Simulation summary

We ran SevenNet-l3i5 (machine-learned potential) on rock-salt tin telluride (Fm3̄m) and found that its longitudinal speed of sound in a polycrystal is 3.324 km/s, its transverse speed of sound in a polycrystal is 1.890 km/s and its elastic Debye temperature is 195.1 K. Measurements on SnTe (Fm-3m) find a longitudinal speed of sound of 3250 m/s (ultrasonic pulse echo), a transverse speed of sound of 1838 m/s and a Debye temperature of 150 K (rock salt, 300 K). We ran DFT (PBEsol) on CuNiZn₂S₈ (P1̄) and found that its longitudinal speed of sound in a polycrystal is 6.042 km/s, its transverse speed of sound in a polycrystal is 3.242 km/s and its elastic Debye temperature is 429.8 K. When ordered NbMoSe₁.₅S₁.₅ (Pm) is calculated with GFN1-xTB (tight binding), the longitudinal speed of sound in a polycrystal is 4.259 km/s, the transverse speed of sound in a polycrystal is 2.471 km/s and the elastic Debye temperature is 310.9 K. We ran DFT (PBEsol) on zinc-blende aluminum phosphide (F4̄3m) and found that its longitudinal speed of sound in a polycrystal is 7.933 km/s, its transverse speed of sound in a polycrystal is 4.424 km/s and its elastic Debye temperature is 536.3 K. Experiment gives AlP (F-43m) a Debye temperature of 687 K (300 K). We ran PET-OMAD-S+D3(BJ) (machine-learned potential) on InAlGaSbAs₂ (C2) and found that its longitudinal speed of sound in a polycrystal is 4.257 km/s, its transverse speed of sound in a polycrystal is 2.228 km/s and its elastic Debye temperature is 251.8 K. When diamond cubic silicon (Fd3̄m) is calculated with DFT (r2SCAN), the longitudinal speed of sound in a polycrystal is 9.016 km/s, the transverse speed of sound in a polycrystal is 5.439 km/s and the elastic Debye temperature is 657.2 K. When Si (Fd-3m) is measured, the longitudinal speed of sound is 9 km/s (293 K), the transverse speed of sound is 5.41 km/s and the Debye temperature is 645 K (single crystal, 280 K). When In₂Ga₃AsN₄ (P1) is calculated with PET-MAD-S 1.6 (machine-learned potential), the longitudinal speed of sound in a polycrystal is 5.941 km/s, the transverse speed of sound in a polycrystal is 3.282 km/s and the elastic Debye temperature is 443.1 K. We ran PET-OMat-S (machine-learned potential) on In₂Ga₄As₃N₃ (Cm) and found that its longitudinal speed of sound in a polycrystal is 4.882 km/s, its transverse speed of sound in a polycrystal is 2.675 km/s and its elastic Debye temperature is 335.3 K. When dicalcium silicide (Ca₂Si) (Fm3̄m) is calculated with DFT (PBE), the longitudinal speed of sound in a polycrystal is 5.990 km/s, the transverse speed of sound in a polycrystal is 3.560 km/s and the elastic Debye temperature is 374.8 K. We ran PET-MAD-S 1.6 (machine-learned potential) on SnSi2Ge3 (Cmc21) and found that its longitudinal speed of sound in a polycrystal is 5.219 km/s, its transverse speed of sound in a polycrystal is 3.071 km/s and its elastic Debye temperature is 353.7 K. When Mg₆Te₅Se (P31m) is calculated with DFT (PBEsol), the longitudinal speed of sound in a polycrystal is 3.794 km/s, the transverse speed of sound in a polycrystal is 1.766 km/s and the elastic Debye temperature is 186.3 K. We ran PBE+D3 on MgO (Fm-3m) and found that its longitudinal speed of sound in a polycrystal is 9.611 km/s, its transverse speed of sound in a polycrystal is 6.057 km/s and its elastic Debye temperature is 934.9 K. In the lab, MgO (Fm-3m) shows a longitudinal speed of sound of 9.708 km/s (rock salt, 298 K, Hill average from single-crystal constants, ultrasonic pulse), a transverse speed of sound of 6.04 km/s (rock salt, polycrystal) and a Debye temperature of 936 K (298 K, from elastic constants). We ran DFT (r2SCAN) on Ge₅C₃ (P4̄3m) and found that its longitudinal speed of sound in a polycrystal is 6.995 km/s, its transverse speed of sound in a polycrystal is 4.338 km/s and its elastic Debye temperature is 585.7 K. When Zn₆Se₃TeS₂ (P2) is calculated with DFT (PBEsol), the longitudinal speed of sound in a polycrystal is 4.577 km/s, the transverse speed of sound in a polycrystal is 2.476 km/s and the elastic Debye temperature is 303.2 K. When AlIn3P2AsSb (Pm) is calculated with PET-OMat-S+D3(BJ) (machine-learned potential), the longitudinal speed of sound in a polycrystal is 4.339 km/s, the transverse speed of sound in a polycrystal is 2.307 km/s and the elastic Debye temperature is 255.9 K. We ran DFT (PBEsol) on Na₃Ba₂SrP₃ (Amm2) and found that its longitudinal speed of sound in a polycrystal is 4.451 km/s, its transverse speed of sound in a polycrystal is 2.664 km/s and its elastic Debye temperature is 294.2 K.